According to DFT (PBE), V_C× (site 3 of 4) in Ti₃Ta₃C₄Si₂ (P3m1, trigonal) (48-atom cell, from the pure elements) (remark: doubtful) has a defect formation energy of 2.04 eV.

According to DFT (PBEsol), a neutral S vacancy in In2CS (R3m) (28-atom cell, from the pure elements) has a defect formation energy of 2.39 eV.

According to r2SCAN+D3(BJ), Oᵢ× in ordered InSb₀.₇₅As₀.₂₅ (P4̄3m, cubic) (32-atom cell, from the pure elements) (remark: doubtful: it includes the strain energy of another functional's geometry) has a defect formation energy of -1.37 eV.

According to DFT (PBE), a neutral V vacancy in VNiSi (F-43m) (24-atom cell, from the pure elements) has a defect formation energy of 0.28 eV.